Q: What does r²SCAN give for the N_O defect in a-Ga-Zn-O (Ga/Zn = 2/1) (mean across sites) (remark: a learned potential made the glass; not checked against measurements, and a related check on crystals missed)?
A: The reaction energy of filling the O vacancy (negative if favourable) (from ½N2, charge 0 when empty and -1 when filled, Fermi level at the conduction band minimum) is -0.53 eV and the reaction energy of filling the O vacancy (negative if favourable) (from ½N2, charge +2 when empty and -1 when filled, Fermi level at the conduction band minimum) is -1.01 eV.

Q: What does HISS give for the F_O defect in a-Ga-Zn-O (Ga/Zn = 1/5) (mean across sites) (remark: a learned potential made the glass; not checked against measurements)?
A: The reaction energy of filling the O vacancy (negative if favourable) (from ½F2, charge +2 when empty and +1 when filled, Fermi level at the conduction band minimum) is -5.63 eV.

Task: estimate the r²SCAN result for the Cl_O defect in a-In-Zn-O (In/Zn = 2/1) (O site, host bond lengths O–Zn 1.87 Å, O–In 2.04 Å, O–Zn 2.05 Å) (remark: a learned potential made the glass; not checked against measurements; one site in one model; includes a lasting rearrangement of the glass).
Answer: reaction energy of filling the O vacancy (negative if favourable) (from ½Cl2, charge 0 when empty and +1 when filled, Fermi level at the conduction band minimum) -3.04 eV and reaction energy of filling the O vacancy (negative if favourable) (from ½Cl2, charge +2 when empty and +1 when filled, Fermi level at the conduction band minimum) -3.41 eV

Q: What does HSE give for the N_O defect in a-Ga-Zn-O (Ga/Zn = 1/2) (mean of 3 sites, 4 Zn neighbours of the replaced O) (remark: a learned potential made the glass; not checked against measurements, and a related check on crystals missed)?
A: The reaction energy of filling the O vacancy (negative if favourable) (from ½N2, charge 0 when empty and -1 when filled, Fermi level at the conduction band minimum) is 0.17 eV and the reaction energy of filling the O vacancy (negative if favourable) (from ½N2, charge +2 when empty and -1 when filled, Fermi level at the conduction band minimum) is -0.55 eV.

Task: estimate the HSE06 (relaxed in HSE06) result for N on O's site in amorphous Ga-Zn oxide (Ga:Zn = 5:1) (mean over sites) (remark: a learned potential made the glass; not checked against measurements, and a related check on crystals missed; the sites that gave a value needn't be typical).
Answer: reaction energy of filling the O vacancy (negative if favourable) (from ½N2, charge +2 when empty and -1 when filled, Fermi level at the conduction band minimum) -2.16 eV

Q: What does DD-PBE0 give for the Cl_O defect in a-In-Zn-O (In/Zn = 1/3) (on a host O site, original nearest neighbours Zn (1.92 Å), Zn (2.15 Å), In (2.17 Å) and In (2.43 Å)) (remark: a learned potential made the glass; not checked against measurements; one site in one model; includes a lasting rearrangement of the glass)?
A: The reaction energy of filling the O vacancy (negative if favourable) (from ½Cl2, charge 0 when empty and +1 when filled, Fermi level at the conduction band minimum) is -1.60 eV and the reaction energy of filling the O vacancy (negative if favourable) (from ½Cl2, charge +2 when empty and +1 when filled, Fermi level at the conduction band minimum) is -2.09 eV.

Task: estimate the DD-PBE0 result for Cl on O's site in amorphous In-Ga oxide (In:Ga = 1:5) (at an O site originally bonded to Ga at 1.85 Å, Ga at 1.90 Å, Ga at 1.91 Å) (remark: a learned potential made the glass; not checked against measurements; one site in one model; includes a lasting rearrangement of the glass).
Answer: reaction energy of filling the O vacancy (negative if favourable) (from ½Cl2, charge 0 when empty and +1 when filled, Fermi level at the conduction band minimum) -0.53 eV and reaction energy of filling the O vacancy (negative if favourable) (from ½Cl2, charge +2 when empty and +1 when filled, Fermi level at the conduction band minimum) -2.07 eV